Calculated properties

Compound; System; Theory; Remark; Result
clean Si(100)-p(2×2) with buckled dimers; "etch step (*Si)2(*SiCl)SiCl → (*Si)2SiCl2 + *Si (Cl moving from its neighbour; once the site has reacted with 1 Cl2), 1.18 nm² surface cell"; HSE06-D3(BJ)//r2SCAN+rVV10; "not checked against measurements; the product is barely a minimum"; reaction energy 1.82 eV
SiH2(NMe2)2 adsorbed on bare NiSi(010), in the setting Pnma, whose b is the shortest axis; molecular adsorption, coverage 0.89 nm⁻²; r2SCAN+rVV10; "the thin slab distorts; the surface is metastable, as it has a lower form"; "shortest bond from adsorbate Si to surface Ni 2.22 Å; shortest bond from adsorbate N to surface Si 1.94 Å; shortest bond from adsorbate H to surface Ni 1.60 Å; largest change in Si-N bond length on adsorption 0.188 Å; largest change in Si-H bond length on adsorption 0.184 Å; largest change in C-N bond length on adsorption 0.036 Å"
amorphous mixed oxide of indium, gallium and zinc in the atomic proportions 5:1:6; O atom (bonded to 2 In and 1 Zn at 1.99 to 2.16 Å), defect-free, melt-quenched sample 2; HSE06 on r2SCAN geometries; "such values missed their lab check; a learned potential made the glass"; quadrupole coupling C_Q of ¹⁷O 4.82 MHz
amorphous Si3N4 with 4.3 NH2 and 4.3 NH per nm²; N atom (bonded to 2 C and Zr, and to Si of the surface) of intact adsorbed Zr(NMe2)4, coverage 0.86 per nm²; PBEsol ΔSCF on r2SCAN+rVV10 geometries; "its lab check passed, but had no case like this; one small patch, and a learned potential made the glass; the surface is metastable, as it has a lower form; partly dissociated, with a bond stretched by over 18%; a bond of the surface opens"; "core-level N 1s binding energy (from the vacuum level of the adsorbate-free surface, calibrated to one measured line) 403.54 eV; core-level N 1s binding-energy shift (relative to the substrate's own line) 2.37 eV"